DFT results

r2SCAN with semicore states run on amorphous InGaZnO4, Zn atom (bonded to 4 O at 1.89 to 2.07 Å), defect-free, quenched sample 3 (remark: such values missed their lab check; a learned potential made the glass) finished: electric quadrupole interaction constant C_Q(⁶⁷Zn) = -25.1 MHz
DD-PBE0 on r2SCAN geometries run on an extra In atom in amorphous SiO2 of low density, mean over cells' lowest sites (remark: not checked against measurements; the glass is a bond-switching model) finished: (2+/+) double donor level above the valence band = 2.47 eV, (+/0) donor level above the valence band = 7.92 eV
r2SCAN + harmonic transition-state theory run on ruthenium monoaluminide (space group No. 221), B_i migration (remark: not checked against measurements) finished: log₁₀ D (D in m²/s) at 100 °C = -24.4, log₁₀ D (D in m²/s) at 400 °C = -16.0, log₁₀ D (D in m²/s) at 800 °C = -12.1, activation energy for diffusion from the Arrhenius slope at 400 °C = 1.39 eV, log10 of the diffusion pre-exponential factor D_0 (m²/s) at 400 °C = -5.6
ωB97M-V//r2SCAN+rVV10 run on AlCl3 adsorbed on bare β-Si3N4(0001), coverage 0.67 per nm², reacted: split into Al (on N) and 3 × Cl (on Si), 3 Al-Cl bonds opened (remark: not checked against measurements; counts from the monomer, though the vapour can be largely dimers; the surface is metastable, as it has a lower form; other products may be lower) finished: energy of reactive adsorption from the gas phase, negative for exothermic adsorption = -6.06 eV
CCSD(T)//ωB97X-D3(BJ) run on reaction WH2F2(g) + e⁻ → WHF2⁺(g) + H⁻(g) + e⁻ (remark: not checked against measurements; a ground state's spin is unsure) finished: E_th (thermochemical, 0 K) = 10.40 eV
PBE0-D3(BJ)//ωB97X-D3(BJ) run on gas-phase dissociative electron attachment e⁻ + SiCl2(NMe3) → SiCl(NMe3) + Cl⁻ (remark: not checked against measurements) finished: E_th (thermochemical, 0 K) = 0.85 eV
ωB97M-V//ωB97X-D3(BJ) run on e + IrCl2Br → Br + IrCl2+ + 2e (dissociative ionization, gas phase) (remark: not checked against measurements) finished: E_th (thermochemical, 0 K) = 11.88 eV
CCSD(T)//ωB97X-D3(BJ) run on gaseous HN3, name: hydrazoic acid (remark: the ion is at best metastable) finished: AEA = -0.10 eV
a collision-limit estimate on PBE0-D3(BJ) run on gas-phase reaction [ScMe3]2 → 2 ScMe3 (remark: not checked against measurements) finished: log10 of the upper-bound first-order rate constant (s⁻¹) in the high-pressure limit at 200 °C = -2.9, log10 of the upper-bound first-order rate constant (s⁻¹) in the high-pressure limit at 300 °C = 1.2, log10 of the upper-bound first-order rate constant (s⁻¹) in the high-pressure limit at 400 °C = 4.0
PBE0-D3(BJ)//ωB97X-D3(BJ) run on the gas-phase dissociative electron attachment e⁻ + IrOF → IrO + F⁻ (remark: not checked against measurements; a ground state's spin is unsure) finished: E_th (thermochemical, 0 K) = 1.78 eV
RPBE-D3//r2SCAN+rVV10 run on adsorbed CHF3 on a bare monoclinic HfO2 (-111) surface, coverage 0.76 per nm², intact (remark: not checked against measurements) finished: adsorption energy (negative if bound) = -0.40 eV
harmonic transition-state theory on RPBE//rev-vdW-DF2 run on the reaction Mo(Cp)* + O* → Mo(cyclo[CCHCHCHCH])* + OH* on Mo(111) finished: log10 of the forward rate constant in s⁻¹ at 200 °C, per site at unit coverages = -0.3, log10 of the forward rate constant in s⁻¹ at 300 °C, per site at unit coverages = 2.0, log10 of the forward rate constant in s⁻¹ at 400 °C, per site at unit coverages = 3.5, log10 of the reverse rate constant in s⁻¹ at 300 °C, per site at unit coverages = 10.9
transition-state theory on optB88-vdW//r2SCAN+rVV10 run on amorphous SiO2 with 4.1 OH per nm², bis(cyclopentadienyl)cobalt adsorbed on a full inhibitor layer of bis(dimethylamino)dimethylsilane (bound by SiMe2(NMe2)2 + H* → SiC4H12N* + C2H7N; 2.1 per nm²), 1.45 nm² cell (remark: not checked against measurements; one patch of a glass that a learned potential made; the slab has a lower form; with estimated vibrations) finished: Arrhenius parameter E_a of molecular desorption at 250 °C = 0.86 eV, log10(k_des/s⁻¹) for molecular desorption at 150 °C = 5.9, log10(k_des/s⁻¹) for molecular desorption at 250 °C = 7.9, log10(k_des/s⁻¹) for molecular desorption at 350 °C = 9.2
HSE06 ΔSCF on r2SCAN geometries run on ordered Hf0.5Zr0.5O2 (space group No. 7), H_i-Mg_Hf associate, polar orthorhombic phase, Hf and Zr in alternate (001) planes, charge -1, atom: O with 1 H at 0.97 Å, 1 Mg at 2.13 Å, 1 Hf at 2.24 Å and 1 Zr at 2.31 Å, 1.0 Å from the defect (remark: such values missed their lab check) finished: O 1s binding energy shift with respect to the corresponding site in the pristine bulk = 1.72 eV, O 1s BE shift referenced to the mean over O sites in the pristine host = 1.48 eV
PBEsol + Boltzmann transport run on hcp Ru(0001) with one surface Ru vacancy per cell, 101 Å² surface cell (remark: the same calculation in r2SCAN missed its lab check) finished: complement of the specularity parameter, 1 - p (0 for specular scattering) = 0.536, one surface's contribution to (ρ − ρ_0)d in a thick film = 3.86 μΩ cm nm, non-specular (diffuse) scattering cross section per defect = 50.9 Å², Δ(ρd) at 1 defect/nm², relative to the clean surface = 3.66 μΩ cm nm
harmonic transition-state theory on r2SCAN+rVV10//rev-vdW-DF2 run on cyclo[CCCHCHCH](ads) → CCHCHCHC(ads) on the Si-terminated (111) surface of NiSi2 (remark: the same calculation in rev-vdW-DF2 missed its lab check on barriers; the surface itself rearranges) finished: log10(k_rev/s⁻¹) at 300 °C = 0.7
r2SCAN ΔSCF run on sapphire (aluminum(III) oxide), C_i defect, charge +2, atom: C with 3 O at 1.42 to 1.51 Å and 1 Al at 1.98 Å, part of the defect (remark: such values missed their lab check; metastable, as the same atoms form a lower defect; less sure, as charge may have moved towards the hole) finished: C 1s BE shift referenced to the carbon-on-aluminum defect with charge +1 = -2.60 eV, final-state relaxation contribution to the C 1s BE shift (reference: C on the Al sublattice at charge +1) = 0.12 eV
ωB97X-D3(BJ) run on gaseous GaCl3(PMe3), name: trichloro(trimethylphosphine)gallium finished: zero point energy (ZPE) = 3.254 eV
HSE06-D3(BJ)//r2SCAN+rVV10 run on chlorine-passivated Si(100)-2×1 surface with one chlorine atom on each dimer atom, etch step (*Si)2(*SiCl)SiCl + H2O(g) + H2O(g) → (*Si)2(*SiCl)Si(OH) + HCl(g) + H2O(g) (H2O replacing Cl, with a second H2O as the proton's relay), 1.18 nm² cell (remark: r2SCAN+rVV10 missed its lab check on barriers) finished: forward barrier from the adsorbed state = 0.29 eV, ΔE‡ measured from the separated reactants = -0.14 eV, transition-state energy relative to the adsorbed products = 0.40 eV, overall activation barrier including desorption (largest uphill energy difference from any state to a later one) = 0.76 eV
RPBE//rev-vdW-DF2 run on loss of one H atom from adsorbed CHCHC(O)CHCC to the Rh(211) surface, leaving CCHC(O)CHCC* and H* (remark: not checked against measurements) finished: ΔE_rxn (species adsorbed separately) = -0.42 eV
ωB97X-D3(BJ) run on gaseous RuFCl, name: chlorofluororuthenium finished: mode 1 harmonic frequency (4 modes sorted low to high) = 92 cm-1, mode 2 harmonic frequency (4 modes sorted low to high) = 95 cm-1, mode 3 harmonic frequency (4 modes sorted low to high) = 397 cm-1, mode 4 harmonic frequency (4 modes sorted low to high) = 633 cm-1
B2GP-PLYP-D3(BJ)//ωB97X-D3(BJ) run on dissociation of an isolated WS2 molecule into WS and S⁻ upon capture of a free electron (remark: not checked against measurements; a ground state's spin is unsure; spin-contaminated) finished: E_th (thermochemical, 0 K) = 3.35 eV
DFT (PBEsol) run on antipolar orthorhombic Pbca ZrO2 with a barium cation fraction of 3.12% and a compensating oxygen-vacancy concentration of 1.56% of O sites, clamped to the polar phase's (001) plane at +1% biaxial strain, in its own lowest orientation, one quasi-random Zr31BaO63 cell (remark: not checked against measurements) finished: computed bandgap energy (counting any defect levels) = 3.70 eV
LAK on r2SCAN geometries run on amorphous In-Ga-Zn-O (In:Ga:Zn = 2:1:1), O atom (of a hydroxyl; neighbours In at 2.07 Å (which has 5 O), Zn at 2.15 Å (4 O); H at 0.976 Å; 0.98 Å from the defect) at an O vacancy holding two H (charge +2; as one H on metal and a hydroxyl; the missing O was bonded to 2 In and 2 Zn; nearest metals Zn at 1.9 Å, In at 2.2 Å, In at 2.2 Å, Zn at 2.6 Å and Zn at 3.5 Å) (remark: such values missed their lab check; a learned potential made the glass) finished: ¹⁷O C_Q = -5.89 MHz, asymmetry parameter η of the electric field gradient tensor = 0.73
HSE06 on r2SCAN+rVV10 geometries run on the 180° domain wall on (010) in polar orthorhombic (Pca21) Zr0.75Hf0.25O2, with the tetragonal pattern reversed and the polar layers in register, which is locally Pbca, cations ordered with one Hf in each 12-atom cell (remark: not checked against measurements) finished: computed bandgap energy (of a single domain, on the supercell's k-mesh) = 5.60 eV, computed bandgap energy (with the walls, on the supercell's k-mesh) = 5.54 eV, VBM shift relative to a single domain = -0.01 eV, ΔE_c relative to a single domain = -0.07 eV
ωB97M-V//ωB97X-D3(BJ) run on the gas-phase dissociation SiH2(tBu)⁻ → SiH(tBu) + H⁻ (remark: not checked against measurements) finished: ΔE of dissociation at 0 K = 3.38 eV
RPBE ΔSCF on r2SCAN+rVV10 geometries run on bare Pnma-NiSi(010) (shortest cell edge along b), Cl atom (in Cl3OW; bonded to W, and to Ni of the surface; one of 2 alike) of reacted WOCl4 (split into Cl3OW (on Ni and Si) and Cl (on Si)), coverage 0.89 per nm² (remark: its lab check passed, but had no case like this; the thin slab distorts; the surface is metastable, as it has a lower form; other products may be lower) finished: Cl 2p3/2 binding energy (referenced to the Fermi level, calibrated to one measured line) = 198.46 eV
rev-vdW-DF2 run on reaction WCl5(g) + 2 SiCl4(g) + 13/2 H2(g) → WSi2(s) + 13 HCl(g) (remark: this method missed its lab check, putting depositions too far uphill) finished: ΔE_elec of reaction = 5.66 eV, ΔG_rxn (200 °C, each gas at 1 bar) = 3.12 eV, ΔG_rxn (300 °C, each gas at 1 bar) = 2.58 eV, ΔG_rxn (400 °C, each gas at 1 bar) = 2.05 eV
HISS run on O-site N dopant in amorphous InGaZnO (In/Ga/Zn = 3/1/1), at an O site originally bonded to Ga at 1.87 Å, In at 2.18 Å, In at 2.25 Å, In at 2.30 Å (remark: a learned potential made the glass; not checked against measurements, and a related check on crystals missed; one site in one model) finished: (+/-) transition level below the conduction band = 1.40 eV, (+/-) transition level above the valence band = 1.72 eV
r2SCAN+rVV10 run on single Ir adatom at a close-packed step on the W(110) surface (remark: the slab's magnetism may be an artefact) finished: minimum W distance at the step's foot = 2.44 Å, Bader partial charge at the base of the step = -1.00 e, absolute Hirshfeld spin moment at the foot of the step = 0.01 μ_B
DFT-LDA run on polar orthorhombic (Pca21) HfO2 with Sr on 6.25% of the cation sites and compensating vacancies on 3.12% of the O sites, stress-free, one quasi-random Hf30Sr2O62 cell, uniform polarization reversal with oxygen crossing the cation planes, through Pbcm (remark: the same calculation in r2SCAN+rVV10 missed its lab check; real films switch at far lower fields) finished: forward-switching intrinsic E_c, from the steepest gradient of the energy–polarization path = 19.2 MV/cm, intrinsic E_c from the steepest slope of the path (backward) = 19.2 MV/cm
LAK + Landauer transport run on P-decorated Σ9 (221)[1-10] symmetric tilt grain boundary in fcc Ir, interstitial, 4.51 solute atoms per nm² (remark: the same calculation in r2SCAN missed its lab check on pure metals' clean boundaries; may not be converged) finished: segregation-induced change in GB specific resistance = 0.061 fΩ m², specific resistance = 0.735 fΩ m², ⟨R⟩, average electron reflection probability = 58.6 %, area-normalised Landauer conductance, G/A = 0.7971 ×10¹⁵ S/m²